Simulation summary

Crystal	Space group	System	Method	Remark	Isotropic ⁶⁷Zn hyperfine coupling a [MHz]	Axial ⁶⁷Zn hyperfine coupling b (A∥ = a + 2b) [MHz]
wurtzite ZnO	P63mc	Na on Zn's site next to Na on Zn's site, charge -1, spin 1/2, about Cs symmetry, nucleus: Zn with 4 O at 1.93 to 2.00 Å, 4.59 Å from the atom with the most spin, mean of 2 alike	DD-PBE0 on HSE06 geometries	the isotropic part lacks core polarization	-1.34	0.19
IGZO	P2/m, no. 10	defect pair of a nitrogen atom occupying an oxygen lattice site and a nitrogen atom occupying an oxygen lattice site (NO–NO), Ga and Zn ordered in rows, charge +1, spin 1/2, on the O site with 2 Ga and 2 Zn at a mean 1.99 Å and the O site with 2 Ga and 2 Zn at a mean 1.99 Å, about C2h symmetry, nucleus: Zn with 4 O at 1.97 to 2.25 Å and 1 N at 2.29 Å, 2.29 Å from the atom with the most spin, mean of 4 alike	DD-PBE0 on HSE06 geometries	the isotropic part lacks core polarization	18.5	2.38
3C-SiC	F-43m	Zn on Si's site, 3C polytype, charge +1, spin 3/2, about Td symmetry, nucleus: Zn with 4 C at 2.07 Å, part of the defect, 2.07 Å from the atom with the most spin	DD-PBE0 on HSE06 geometries	the isotropic part lacks core polarization	-40.4	0.00